DFT results

Calculations on a (111)-oriented surface of Al₂ZnS₄ in Fd3̄m with r²SCAN+rVV10 yield a surface energy of 0.89 J/m². Calculations on NdSiS3 in P21/c with HSE yield a density of 3.96 g/cm³ and an energy above competing phases of 27 meV/atom. Calculations on Zn3Se2S in Cc with r²SCAN yield a volume of 21.6 Å³ per atom. With r²SCANh, we obtain for Sn24Ge7SiO40 in P1 a computed band gap of 2.39 eV.